At the optB86b-vdW level, a 5-layer stack of MoSe2 in AbA BcB AbA BcB CaC stacking (sites lettered from the bottom, anions in capitals) (remark: not checked against measurements) shows a lattice constant a (taken from the isolated layer and kept fixed) of 3.291 Å, a Δφ (electrostatic potential in vacuum, above minus below) of -104.9 mV and a 2D electric polarization along the upward surface normal of -0.929 pC/m.
According to optB86b-vdW, a bilayer of H-WSTe (S-W-Te from the bottom) sliding from AbA BaB to AbA CbC stacking (sites lettered from the bottom, anions in capitals) (remark: not checked against measurements) has a lattice constant a (taken from the isolated layer and kept fixed) of 3.343 Å.
At the optB86b-vdW level, a parallel bilayer of CdI2-type CaBr2 sliding from AbC AbC to AbC BcA stacking (stacking notation starts at the bottom, capitals mark anions) (remark: not checked against measurements) shows a lattice constant a (taken from the isolated layer and kept fixed) of 4.204 Å.
According to optB86b-vdW, ZrSSe over ZrS2 (S, Zr and Se planes from the bottom up) under AbC AcB-to-AbC BaC sliding (stacking listed bottom to top, anions in uppercase, layers strained to a common in-plane lattice constant) (remark: not checked against measurements) has an a of 3.680 Å, an electrostatic potential step change (top − bottom, in vacuum) of -68.0 mV and a switchable 2D polarisation (half the magnitude of the change in vertical dipole per unit area) of 0.301 pC/m.